First-principles data

Pb3O(BO3)F (Pbcm) was studied in DD-r2SCANH with spin-orbit coupling, where its minimum direct energy gap less the fundamental gap with the dielectric-dependent hybrid DD-r²SCANH equals 0.00 eV.
Within DD-r2SCANH with spin-orbit coupling, orthorhombic tin(II) tungstate (SnWO4) (Pmmn) is found to have a minimum direct energy gap less the fundamental gap with the dielectric-dependent hybrid DD-r²SCANH of 0.61 eV.
orthorhombic zirconium oxide sulfide (ZrOS) (Pnma) was studied in DD-r2SCANH with spin-orbit coupling, where its minimum direct energy gap less the fundamental gap with the dielectric-dependent hybrid DD-r²SCANH equals 0.29 eV.
trigonal BeAs2O6 (P-31m) was studied in DD-r2SCANH with spin-orbit coupling, where its minimum direct energy gap less the fundamental gap with the dielectric-dependent hybrid DD-r²SCANH equals 0.00 eV.
Within DD-r2SCANH with spin-orbit coupling, Hf3GeO8 (P2/c) is found to have a minimum direct energy gap less the fundamental gap with the dielectric-dependent hybrid DD-r²SCANH of 0.05 eV.
Within DD-r2SCANH with spin-orbit coupling, orthorhombic NaGaTe2 (Fdd2) is found to have a minimum direct energy gap less the fundamental gap with the dielectric-dependent hybrid DD-r²SCANH of 0.07 eV.
Within DD-r2SCANH with spin-orbit coupling, orthorhombic Y3GaO6 (Cmc21) is found to have a minimum direct energy gap less the fundamental gap with the dielectric-dependent hybrid DD-r²SCANH of 0.12 eV.
Within DD-r2SCANH with spin-orbit coupling, Cd(OH)Br (P63mc) is found to have a minimum direct energy gap less the fundamental gap with the dielectric-dependent hybrid DD-r²SCANH of 0.00 eV.
AlSb (F-43m) was studied in DD-r2SCANH with spin-orbit coupling, where its minimum direct energy gap less the fundamental gap with the dielectric-dependent hybrid DD-r²SCANH equals 0.56 eV.
Within DD-r2SCANH with spin-orbit coupling, triclinic stannous monofluorophosphate (SnPO3F) (P1) is found to have a minimum direct energy gap less the fundamental gap with the dielectric-dependent hybrid DD-r²SCANH of 0.00 eV.
triclinic ordered CuAs1.5P0.5 (P-1) was studied in DD-r2SCANH with spin-orbit coupling, where its minimum direct energy gap less the fundamental gap with the dielectric-dependent hybrid DD-r²SCANH equals 0.13 eV.
Within DD-r2SCANH with spin-orbit coupling, tetragonal rubidium triborate (RbB3O5) (P41) is found to have a minimum direct energy gap less the fundamental gap with the dielectric-dependent hybrid DD-r²SCANH of 0.00 eV.
defect chalcopyrite HgAl2S4 was studied in DD-r2SCANH with spin-orbit coupling, where its minimum direct energy gap less the fundamental gap with the dielectric-dependent hybrid DD-r²SCANH equals 0.09 eV.
Within DD-r2SCANH with spin-orbit coupling, cubic KBaScH6 (F-43m) is found to have a minimum direct energy gap less the fundamental gap with the dielectric-dependent hybrid DD-r²SCANH of 0.12 eV.
Within DD-r2SCANH with spin-orbit coupling, tetragonal lutetium orthoarsenate (LuAsO4) (I41/amd) is found to have a minimum direct energy gap less the fundamental gap with the dielectric-dependent hybrid DD-r²SCANH of 0.00 eV.
Within DD-r2SCANH with spin-orbit coupling, tetragonal aluminum orthoarsenate (AlAsO4) (I41md) is found to have a minimum direct energy gap less the fundamental gap with the dielectric-dependent hybrid DD-r²SCANH of 0.00 eV.
rhombohedral scandium oxide chloride (ScOCl) (R-3m) was studied in DD-r2SCANH, where its minimum direct energy gap less the fundamental gap with the dielectric-dependent hybrid DD-r²SCANH equals 0.85 eV.
NaLiTa2N4 (R-3m) was studied in DD-r2SCANH with spin-orbit coupling, where its minimum direct energy gap less the fundamental gap with the dielectric-dependent hybrid DD-r²SCANH equals 0.66 eV.
Within DD-r2SCANH with spin-orbit coupling, RbLi2AsS4 (I-42m) is found to have a minimum direct energy gap less the fundamental gap with the dielectric-dependent hybrid DD-r²SCANH of 0.01 eV.
trigonal LaTiTaO6 (P312) was studied in DD-r2SCANH with spin-orbit coupling, where its minimum direct energy gap less the fundamental gap with the dielectric-dependent hybrid DD-r²SCANH equals 0.17 eV.
tetragonal Tl2MgBr2Cl2 (I4/mmm) was studied in DD-r2SCANH with spin-orbit coupling, where its minimum direct energy gap less the fundamental gap with the dielectric-dependent hybrid DD-r²SCANH equals 0.00 eV.
Tl2MoO4 (C2) was studied in DD-r2SCANH with spin-orbit coupling, where its minimum direct energy gap less the fundamental gap with the dielectric-dependent hybrid DD-r²SCANH equals 0.22 eV.
Within DD-r2SCANH with spin-orbit coupling, tetragonal Zn2PI (I-42d) is found to have a minimum direct energy gap less the fundamental gap with the dielectric-dependent hybrid DD-r²SCANH of 0.00 eV.
Within DD-r2SCANH with spin-orbit coupling, chalcopyrite CuGaS2 (I-42d) is found to have a minimum direct energy gap less the fundamental gap with the dielectric-dependent hybrid DD-r²SCANH of 0.00 eV.
Within DD-r2SCANH with spin-orbit coupling, cubic disodium telluride (Na2Te) (Fm-3m) is found to have a minimum direct energy gap less the fundamental gap with the dielectric-dependent hybrid DD-r²SCANH of 0.00 eV.
tetragonal SrAc2O4 (I-42d) was studied in DD-r2SCANH with spin-orbit coupling, where its minimum direct energy gap less the fundamental gap with the dielectric-dependent hybrid DD-r²SCANH equals 0.00 eV.
orthorhombic Rb2TiNF3 (Imm2) was studied in DD-r2SCANH with spin-orbit coupling, where its minimum direct energy gap less the fundamental gap with the dielectric-dependent hybrid DD-r²SCANH equals 0.10 eV.
monoclinic Zn2PF (P21) was studied in DD-r2SCANH with spin-orbit coupling, where its minimum direct energy gap less the fundamental gap with the dielectric-dependent hybrid DD-r²SCANH equals 0.00 eV.
Within DD-r2SCANH with spin-orbit coupling, baddeleyite-type niobium(V) oxynitride is found to have a minimum direct energy gap less the fundamental gap with the dielectric-dependent hybrid DD-r²SCANH of 0.14 eV.
monoclinic Tl4BS3Br (Cm) was studied in DD-r2SCANH with spin-orbit coupling, where its minimum direct energy gap less the fundamental gap with the dielectric-dependent hybrid DD-r²SCANH equals 0.16 eV.
Within DD-r2SCANH with spin-orbit coupling, trigonal NaIrS2 (P-3m1) is found to have a minimum direct energy gap less the fundamental gap with the dielectric-dependent hybrid DD-r²SCANH of 0.11 eV.
monoclinic BeGeO3 (C2/m) was studied in DD-r2SCANH with spin-orbit coupling, where its minimum direct energy gap less the fundamental gap with the dielectric-dependent hybrid DD-r²SCANH equals 0.00 eV.